Computed values

PBEsol+DMFT gives a 2D sheet of 1T-CoSe2 (thickness of 3 layers) a largest screened d-shell local moment in the paramagnetic phase of 0.144 μB, an instantaneous d-shell moment (maximum over sites) of 1.363 μB and an effective mass enhancement of 1.203.

optB88-vdW gives Sr4As3PF4 in Cm (remark: doubtful: it includes the strain energy of another functional's geometry) a formation energy from the elements of -2.59 eV per atom.

TM gives SnGeS2SeTe in P1 an electronic density of states near the Fermi level (within about 0.4 eV) of 0.156 states/eV per atom.

DFT-r2SCAN predicts that orthorhombic Ca2Zn3(100) in Immm (d_slab = 6.6 Å) has an E_surf of 0.86 J m-2.

DFT-r2SCAN predicts that a Cd dopant on an In site (Cd_In) in tetragonal HfZrInAl in P4mm (1/8 substitution) has an a-axis lattice constant of 3.046 Å, a unit cell dimension c of 8.721 Å, a mean dopant-site bond length (CN = 12) of 3.131 Å and an atomic volume change ΔΩ/Ω0 of -0.150 %.

BEEF-vdW gives I substituting for Se (3-fold site) in rhombohedral Bi2Se3 in R-3m (1 in 21) (remark: doubtful: it includes the strain energy of another functional's geometry) a substitution energy of 0.08 eV.

DFT-HSE06 gives a (101) film of Rh5Al (about 11 Å thick ({331} on the underlying cubic axes), with Ir for the outermost Rh) a calculated electronic band gap of 0.00 eV.

r2SCAN+rVV10 gives a Zn dopant on a Mn site (Zn_Mn) in tetragonal Cs2MnF5 in P4/mmm (1/4 substitution) (remark: not the ground state) a substitution energy of 1.89 eV.

DFT-r2SCAN predicts that trigonal PdNi(11-20) in P3m1 (d_slab = 6.6 Å) has a work function of 4.56 eV.

GAM gives cubic Fr2KAlCl6 in Fm-3m a calculated Eg^dir of 4.677 eV.

DFT-r2SCAN predicts that Heusler ZrNi2Ga(110) (d_slab = 4.3 Å) has an E_surf of 1.66 J m-2.

PET-OMat-S (machine-learned potential) predicts that a neutral missing Ru atom (v_Ru) in cubic HfCrRuAl in F-43m (pure-element reservoirs, 32-atom supercell) has a formation energy of 3.05 eV.

HISS predicts that a neutral W-on-Mo antisite (W_Mo) (next to 12 Al) in orthorhombic WMo3Cu2Al10 in Cmmm (32 atoms per supercell) has an electronic density of states near the Fermi level (within about 0.4 eV) of 0.062 states/eV per atom.

HISS+SOC gives hexagonal AuIn(10-10) in P63/mmc (d_slab = 3.7 Å) a calculated electronic band gap of 0.00 eV. In the lab, bulk AuIn (phase not stated) shows a band gap of 0 eV (a metal, no gap).

MS0 predicts that RuRh3Al4 in Pmmm has an electronic density of states near the Fermi level (within about 0.4 eV) of 0.168 states/eV per atom.

HSE12s gives a P dopant on an In site (P_In) in tetragonal AgInTe2 in I-42d (1/8 substitution) a calculated widest DOS gap near the Fermi level EF of 0.776 eV and a calculated energy gap between occupied and unoccupied states of 0.776 eV. When undoped AgInTe2 (I-42d) is measured, the band gap is 1.0 eV (approximate).

DFT-r2SCAN gives a 2D sheet of monoclinic NbMoSe4 in C2/m (1-layer-thick film) a calculated electronic band gap of 0.00 eV.

r2SCAN+SOC predicts that tetragonal Hf2PtSi2(100) in P4/mbm (d_slab = 9.5 Å) (remark: doubtful: it includes the strain energy of another functional's geometry) has an E_surf of 1.99 J m-2.

DFT-r2SCAN gives monoclinic H4FeO2Br2 in C2/m an a-axis lattice constant of 7.652 Å, a unit cell dimension b of 8.921 Å and a unit cell dimension c of 3.795 Å.

DFT-r2SCAN gives a neutral missing Cl atom (v_Cl) in tetragonal Cs2RhF4Cl2 in I4/mmm (36 atoms per supercell) an average outward movement of the atoms coordinating the defect site of 0.003 Å and a maximum host-atom displacement of 0.117 Å.

DFT-r2SCAN gives a Cd dopant on a Sb site (Cd_Sb) (4-fold site) in orthorhombic Ba2Cu4AsSb3 in C222 (1/9 substitution) a substitution energy of 0.58 eV.

DFT-PBEsol gives a neutral Fe-on-Si antisite (Fe_Si) in orthorhombic TiFeSi in Pnma (pure-element reservoirs, 24-atom supercell) a formation energy of 2.66 eV.

rVV10 gives an As dopant on a S site (As_S) (site 4 of 8) in trigonal ZrSn3S8 in P3m1 (1/24 substitution) a total magnetic moment per cell of 0.948 μB and a largest single-site spin moment (m_max) of 0.265 μB.

DFT-r2SCAN gives tetragonal TiRh4ZnInGa in I-4m2 a ρ of 10.18 g/cm3, a mean nearest-neighbor separation of 2.628 Å, an a-axis lattice constant of 6.106 Å, a unit cell dimension c of 12.42 Å, a mean interatomic distance between zinc and its 8 nearest neighbouring atoms of 2.626 Å and a mean interatomic distance between indium and its 8 nearest neighbouring atoms of 2.693 Å.